Calculations on In6Ga4P6Sb3As (space group Pm) with DFT-PBE yield a mean distance from As to its 4 nearest neighbours of 2.646 Å and a mean distance from Sb to its 4 nearest neighbours of 2.694 Å. Calculations on In3Al3As2PBi3 (space group Cm) with DFT-PBE yield a mean distance from As to its 4 nearest neighbours of 2.662 Å and a mean distance from P to its 4 nearest neighbours of 2.577 Å. With DFT-PBE, we obtain for Pd4AsP3Br4 (space group No. 1) a mean distance from As to its 4 nearest neighbours of 2.500 Å. With DFT-r2SCAN, we obtain for In3AlAsP2Sb (space group No. 46) a mean distance from As to its 4 nearest neighbours of 2.604 Å. Calculations on Ga3AsN2 (space group Cmc21) with DFT-r2SCAN yield a mean distance from As to its 4 nearest neighbours of 2.406 Å. Calculations on Ga3Al3As2P4 (space group No. 8) with DFT-PBEsol yield a mean distance from As to its 4 nearest neighbours of 2.432 Å and a mean distance from P to its 4 nearest neighbours of 2.374 Å. With DFT-PBE, we obtain for Ga3Al2PSb3As (space group Cm) a mean distance from As to its 4 nearest neighbours of 2.512 Å and a mean distance from Sb to its 4 nearest neighbours of 2.668 Å. With PBE+D3(BJ), we obtain for CdAsTe3 (space group C2/m) a mean distance from As to its 4 nearest neighbours of 2.563 Å. Calculations on InGa3As2Sb2 (space group Cm) with DFT-PBEsol yield a mean distance from As to its 4 nearest neighbours of 2.538 Å. With DFT-PBEsol, we obtain for In2Ga3AlSb4As2 (space group No. 8) a mean distance from As to its 4 nearest neighbours of 2.545 Å and a mean distance from Sb to its 4 nearest neighbours of 2.701 Å. Calculations on In4AlAs3PSb (space group No. 1) with DFT-PBEsol yield a mean distance from As to its 4 nearest neighbours of 2.599 Å. With DFT-PBEsol, we obtain for BaMoAs2O8 (space group No. 12) a mean distance from As to its 4 nearest neighbours of 1.720 Å. With DFT-PBEsol, we obtain for Cd2AsP3 (space group C2) a mean distance from As to its 4 nearest neighbours of 2.523 Å and a mean distance from P to its 4 nearest neighbours of 2.420 Å. Calculations on In4GaAs2Sb3 (space group No. 8) with DFT-PBEsol yield a mean distance from As to its 4 nearest neighbours of 2.632 Å. Calculations on AlInGa2As4 (space group No. 6) with DFT-PBEsol yield a mean distance from As to its 4 nearest neighbours of 2.501 Å.